First-principles data

W2GeSi3 in Amm2, (010) surface, 4.6 Å film by GGA-PBE → average distance from each atom to its closest neighbor 2.570 Å, slab thickness between the outermost nuclei 3.206 Å, min. internuclear distance 2.534 Å
eta-AuSn4 in Ccce, (110) surface, 5.8 Å film by GGA-PBE → average distance from each atom to its closest neighbor 2.816 Å, slab thickness between the outermost nuclei 4.733 Å, min. internuclear distance 2.793 Å
BaSeS in Cc, (010) slab, 4.9 Å thick film by GGA-PBE → average distance from each atom to its closest neighbor 2.524 Å, slab thickness between the outermost nuclei 3.714 Å, min. internuclear distance 2.263 Å
GaAl2As3 in Imm2, (100) slab, 8.1 Å thick film by GGA-PBE → average distance from each atom to its closest neighbor 2.464 Å, slab thickness between the outermost nuclei 6.604 Å, min. internuclear distance 2.449 Å
CSi3 in R3m, (11-20) surface, 8.2 Å film by GGA-PBEsol → average distance from each atom to its closest neighbor 1.995 Å, slab thickness between the outermost nuclei 8.005 Å, min. internuclear distance 1.824 Å
ReW2MoO12 in P4mm by GGA-PBEsol (remark: doubtful) → average distance from each atom to its closest neighbor 1.810 Å, cell parameter along the c axis 7.820 Å
Heusler Co2MnGa, (110) slab, 6.0 Å thick film by GGA-PBEsol → average distance from each atom to its closest neighbor 2.385 Å, slab thickness between the outermost nuclei 4.258 Å, min. internuclear distance 2.331 Å
ordered Zr0.5Ti0.5Si2 in Amm2, (010) slab, 3.6 Å thick film by GGA-PBEsol → average distance from each atom to its closest neighbor 2.437 Å, slab thickness between the outermost nuclei 2.734 Å, min. internuclear distance 2.359 Å
ordered Sc0.4In0.2Al0.4N in C2/m, (100) slab, 4.4 Å thick film by GGA-PBEsol → average distance from each atom to its closest neighbor 1.949 Å, slab thickness between the outermost nuclei 3.438 Å, min. internuclear distance 1.864 Å
MnCoSi in Pnma, (001) slab, 6.8 Å thick film by GGA-PBEsol → average distance from each atom to its closest neighbor 2.297 Å, slab thickness between the outermost nuclei 5.524 Å, min. internuclear distance 2.223 Å
IrPd3 in P-3m1, (10-10) slab, 7.0 Å thick film by DFT-LDA → average distance from each atom to its closest neighbor 2.628 Å, slab thickness between the outermost nuclei 5.846 Å, min. internuclear distance 2.574 Å
anatase HfO2, (001) slab, 5.2 Å thick film by GGA-PBEsol → average distance from each atom to its closest neighbor 2.042 Å, slab thickness between the outermost nuclei 3.621 Å, min. internuclear distance 2.032 Å
WSiC2 in R3m, (11-20) surface, 7.8 Å film by GGA-PBE → average distance from each atom to its closest neighbor 1.897 Å, slab thickness between the outermost nuclei 6.527 Å, min. internuclear distance 1.807 Å
CoNiBr4 in P2/m, sheet, 2 layers by rev-vdW-DF2 → average distance from each atom to its closest neighbor 2.537 Å, thickness between the outermost atoms 8.985 Å, mean interlayer distance 6.090 Å
InSb, (110) slab, 4.7 Å thick film by GGA-PBE → average distance from each atom to its closest neighbor 2.829 Å, slab thickness between the outermost nuclei 2.993 Å, min. internuclear distance 2.829 Å
Hf2CN in Pmmn, (010) slab, 6.8 Å thick film by GGA-PBEsol → average distance from each atom to its closest neighbor 2.217 Å, slab thickness between the outermost nuclei 4.638 Å, min. internuclear distance 2.148 Å
PtSeTe in P3m1, (11-20) slab, 7.8 Å thick film by GGA-PBEsol → average distance from each atom to its closest neighbor 2.511 Å, slab thickness between the outermost nuclei 5.983 Å, min. internuclear distance 2.425 Å
Ir, (111) slab, 11.2 Å thick film by GGA-PBE → average distance from each atom to its closest neighbor 2.706 Å, slab thickness between the outermost nuclei 8.836 Å, min. internuclear distance 2.699 Å
VSe2 in P-3m1, sheet, 3 layers by PBE+D3(BJ) (remark: not the ground state) → average distance from each atom to its closest neighbor 2.473 Å, thickness between the outermost atoms 15.17 Å, mean interlayer distance 5.996 Å
CdZn2S2Se in I-4m2, (100) slab, 4.0 Å thick film by r²SCAN → average distance from each atom to its closest neighbor 2.317 Å, slab thickness between the outermost nuclei 3.256 Å, min. internuclear distance 2.240 Å
InAlNSb in P3m1, (11-20) slab, 7.8 Å thick film by GGA-PBEsol → average distance from each atom to its closest neighbor 2.107 Å, slab thickness between the outermost nuclei 7.391 Å, min. internuclear distance 1.800 Å
ordered Sc0.8In0.2N in Immm, (010) slab, 4.6 Å thick film by GGA-PBE → average distance from each atom to its closest neighbor 2.169 Å, slab thickness between the outermost nuclei 2.445 Å, min. internuclear distance 2.114 Å
Ti2AlC MAX phase in P63/mmc, (11-20) surface, 4.6 Å film by GGA-PBEsol → average distance from each atom to its closest neighbor 2.202 Å, slab thickness between the outermost nuclei 2.907 Å, min. internuclear distance 2.003 Å
TiSiO4 in Pmn2_1, (100) slab, 5.7 Å thick film by GGA-PBE → average distance from each atom to its closest neighbor 1.706 Å, slab thickness between the outermost nuclei 5.632 Å, min. internuclear distance 1.644 Å
Hf3O8 in Cmmm, (010) slab, 16.8 Å thick film by GGA-PBE → average distance from each atom to its closest neighbor 2.053 Å, slab thickness between the outermost nuclei 16.02 Å, min. internuclear distance 1.967 Å
TaNiAl2 in I-4m2, (100) slab, 7.6 Å thick film by GGA-PBE → average distance from each atom to its closest neighbor 2.534 Å, slab thickness between the outermost nuclei 6.150 Å, min. internuclear distance 2.437 Å
TiNiSi4 in R-3m, (11-20) surface, 3.7 Å film by GGA-PBE → average distance from each atom to its closest neighbor 2.321 Å, slab thickness between the outermost nuclei 2.149 Å, min. internuclear distance 2.257 Å
Heusler Ru2FeSi, (110) slab, 6.3 Å thick film by GGA-PBE → average distance from each atom to its closest neighbor 2.509 Å, slab thickness between the outermost nuclei 4.344 Å, min. internuclear distance 2.466 Å
Fe3CoPdNi in Amm2, (010) slab, 3.7 Å thick film by GGA-PBE → average distance from each atom to its closest neighbor 2.425 Å, slab thickness between the outermost nuclei 2.766 Å, min. internuclear distance 2.356 Å
PtNi2 in P2_1/m, (010) slab, 4.0 Å thick film by GGA-PBE → average distance from each atom to its closest neighbor 2.440 Å, slab thickness between the outermost nuclei 2.647 Å, min. internuclear distance 2.326 Å
InAlO3 in C2/m, (001) slab, 5.9 Å thick film by GGA-PBE → average distance from each atom to its closest neighbor 1.845 Å, slab thickness between the outermost nuclei 4.714 Å, min. internuclear distance 1.758 Å
LiCaN in Pnma, (010) slab, 3.6 Å thick film by r²SCAN → average distance from each atom to its closest neighbor 2.029 Å, slab thickness between the outermost nuclei 2.071 Å, min. internuclear distance 1.900 Å